Simulation summary

Within DFT (PBEsol), LiSb₃O₈ (P2₁/c) is found to have a shortest distance from Li to its first shell of neighbours of 2.012 Å and a longest distance from Li to its first shell of neighbours of 2.151 Å.

lithium cobalt oxide (LiCo₃O₆) (C2/m) was studied in DFT (PBEsol), where its shortest distance from Li to its first shell of neighbours equals 2.135 Å and its longest distance from Li to its first shell of neighbours equals 2.175 Å.